Within PET-OMat-S (machine-learned potential), Na2LiSn (No. 194) is found to have a formation energy from the elements of -0.19 eV/atom.
B8As4BiSb3 (No. 119) was studied in PET-OMat-S (machine-learned potential), where its formation energy from the elements equals 0.32 eV/atom.
Within DFT-r2SCAN, Li2GaAlO4 (No. 12) (remark: doubtful: it includes the strain energy of another functional's geometry) is found to have a formation energy from the elements of -2.60 eV/atom.
Mg6AlSn (No. 187) was studied in revPBE+D3(BJ), where its formation energy from the elements equals -0.08 eV/atom.
Within DFT-PBE, WMoS3O (Amm2) (remark: doubtful: it includes the strain energy of another functional's geometry) is found to have a formation energy from the elements of -0.72 eV/atom.
ordered AlAs0.125P0.875 (No. 156) was studied in PBE+D3(BJ) (remark: doubtful: it includes the strain energy of another functional's geometry), where its formation energy from the elements equals -0.58 eV/atom.
MgCd3ZnTe5 (No. 160) was studied in DFT-PBEsol, where its formation energy from the elements equals -0.46 eV/atom.
Within SevenNet-l3i5 (machine-learned potential), TiWAl4 (Amm2) is found to have a formation energy from the elements of -0.27 eV/atom.
ZrCrRu2 (No. 123) was studied in RPBE (remark: doubtful: it includes the strain energy of another functional's geometry), where its formation energy from the elements equals -0.16 eV/atom.
aluminum antimonide (AlSb) was studied in DFT-PBEsol (remark: doubtful: it includes the strain energy of another functional's geometry), where its formation energy from the elements equals -0.12 eV/atom. As measured, it has a formation enthalpy of -12.034 kcal/mol (298 K).
B-tantala was studied in DFT-PBEsol, where its formation energy from the elements equals -2.89 eV/atom. When Ta2O5 (phase not stated) is measured, the formation enthalpy is -489 kcal/mol (298 K).
Within DFT-PBEsol, TaB (Fm-3m) (remark: doubtful: it includes the strain energy of another functional's geometry) is found to have a formation energy from the elements of -0.67 eV/atom.
NaCu3TiSe4 (No. 215) was studied in DFT-PBE, where its formation energy from the elements equals -0.69 eV/atom.
Pb3CdSn2Te6 (No. 65) was studied in PET-OMat-S (machine-learned potential), where its formation energy from the elements equals -0.35 eV/atom.
Sr3CaZn2N4 (Amm2) was studied in DFT-PBEsol, where its formation energy from the elements equals -0.68 eV/atom.
A sheet of GeSb2SeTe3 (Cm) (1 layer) was studied in rev-vdW-DF2, where its formation energy from the elements equals -0.10 eV/atom.
Within PET-OMat-S (machine-learned potential), Cs2LiSbBr6 (No. 38) is found to have a formation energy from the elements of -1.40 eV/atom.
InS (P-6m2) was studied in DFT (LDA) (remark: doubtful: it includes the strain energy of another functional's geometry), where its formation energy from the elements equals -0.63 eV/atom. In the lab, InS (Pnnm) shows a formation enthalpy of -138.1 kJ/mol (298.15 K).
Within rev-vdW-DF2, Sc2Ge2S5 (P-3m1) is found to have a formation energy from the elements of -1.28 eV/atom.
Within DFT-PBE, Cd4Zn4Se3Te5 (No. 6) (remark: doubtful: it includes the strain energy of another functional's geometry) is found to have a formation energy from the elements of -0.50 eV/atom.
Al6As2PSb3 (No. 8) was studied in SevenNet-l3i5 (machine-learned potential), where its formation energy from the elements equals -0.31 eV/atom.
Within DFT (LDA), an atomically thin sheet of SnPt2S2TeSe3 is found to have a formation energy from the elements of -0.37 eV/atom.
Within DFT-r2SCAN, Li2CuTeS3I (No. 8) (remark: doubtful: it includes the strain energy of another functional's geometry) is found to have a formation energy from the elements of -0.69 eV/atom.
Pb4Ga2NbVO12 (No. 139) was studied in optB86b-vdW (remark: doubtful: it includes the strain energy of another functional's geometry), where its formation energy from the elements equals -1.98 eV/atom.